{"compound": "Ti₂PdB₂", "space_group": "Cmmm, No. 65", "method": "HSE06", "lowest zone-centre optic mode frequency (negative when imaginary) [cm⁻¹]": 175.9}
{"compound": "BaBO₃", "space_group": "P1, No. 1", "system": "pressurized to 3 GPa", "method": "r²SCAN", "cell parameter a [Å]": 3.710, "lattice parameter b [Å]": 5.380, "c lattice constant [Å]": 7.897, "crystal density [g/cc]": 4.511, "avg. NN distance r_NN [Å]": 1.622, "shortest center-to-vertex distance in the B coordination polyhedron [Å]": 1.326}
{"compound": "Zn₄SiGeO₈", "space_group": "F-43m, No. 216", "method": "r²SCAN", "average electron effective mass [mₑ]": 0.29}
{"compound": "NbRhNi₄", "space_group": "F-43m, No. 216", "method": "HSE06", "calculated energy band gap [eV]": 0.0}
{"compound": "IrGe₂", "space_group": "P6/mmm, No. 191", "method": "PET-OMat-S (machine-learned potential)", "lowest zone-centre optic mode frequency (negative when imaginary) [cm⁻¹]": -102.3}
{"compound": "SrCa₂Sb₂", "space_group": "P-3m1, No. 164", "method": "r2SCAN+SOC", "average volume per atom [Å^3/atom]": 36}
{"compound": "HfNb₃P₄", "space_group": "Pm-3m, No. 221", "method": "PET-OMAD-S (machine-learned potential)", "lowest zone-centre optic mode frequency (negative when imaginary) [cm⁻¹]": -175.1}
{"compound": "aluminum monosulfide", "space_group": "C2/m, No. 12", "method": "r2SCAN+D3(BJ)-ATM", "calculated energy band gap [eV]": 1.8}
{"compound": "RuRh₂Pt", "space_group": "I-4m2, No. 119", "method": "HSEsol", "average volume per atom [Å^3/atom]": 13}
{"compound": "CoNiAl₂", "space_group": "P4/mmm, No. 123", "method": "PET-OMat-S (machine-learned potential)", "E_form [eV per atom]": -0.6}
{"compound": "B2 CoHf", "space_group": "Pm-3m", "method": "WC", "magnetization M [μ_B/atom]": 0.4}
{"compound": "AlGa₃N₂Sb₂", "space_group": "P3m1, No. 156", "method": "MACE-MPA-0 (machine-learned potential)", "lowest zone-centre optic mode frequency (negative when imaginary) [cm⁻¹]": 12.85}
{"compound": "Hf₄W", "space_group": "I4/m, No. 87", "method": "r2SCAN+rVV10", "D(E) averaged from about 0.2 eV below to about 0.2 eV above E_F [states/eV per atom]": 1.156}
{"compound": "AgPt2Zn", "space_group": "I-4m2", "method": "rev-vdW-DF2", "E_form [eV per atom]": -0.2}
{"compound": "baddeleyite-type TaNO", "method": "r²SCAN", "shortest center-to-vertex distance in the Ta coordination polyhedron [Å]": 2.008, "longest center-to-vertex distance in the Ta coordination polyhedron [Å]": 2.166}
{"compound": "Ba₂SrB₂O₆", "space_group": "R-3m, No. 166", "method": "PBEsol", "average electron effective mass [mₑ]": 0.52}